Calculated properties

r2SCAN run on Fe2AlSi [P4/mmm] finished: cell length a = 2.777 angstrom, cell length c = 5.579 angstrom, density = 6.434 g/cm3, average distance from each atom to its closest neighbor = 2.385 angstrom, min. internuclear distance = 2.359 angstrom
AM05 run on Sc2RuIn (110) [P4/mmm], slab thickness = 9.2 Å finished: mean density of states in a window of roughly ±0.2 eV centred on EF = 0.786 states/eV per atom
PBEsol run on Sc2ZrO (11-20) [P6_3/mmc], slab thickness = 4.7 Å finished: workfunction = 3.1 eV
PBEsol run on TiRu2Al [P4/mmm], (110) surface, 6.4 Å film finished: specific surface energy = 2.7 J m-2